## Ba4H4Se4I3Br (Cm)
r²SCAN results
average distance between I and its 13 nearest neighbours: 3.831 Å
average distance between Br and its 13 nearest neighbours: 3.767 Å